r2SCAN gives Br substituting for Cl (site 2 of 2) in Rb4AuICl2 (P2/m) (1 in 8) a substitution energy of 0.25 eV. HSE06 predicts that a Co-on-Pd substitution in CaPdPtGe2 (I-4m2) (site fraction 1/5) has a substitution energy of 0.64 eV. r2SCAN predicts that a Cu-on-Mn substitution in MnIr3 (P-6m2) (site fraction 1/9) has a substitution energy of 1.05 eV. PBEsol predicts that a Cr-on-Mo substitution in CaMo2O4 (Imma) (site fraction 1/8) has a substitution energy of -1.18 eV.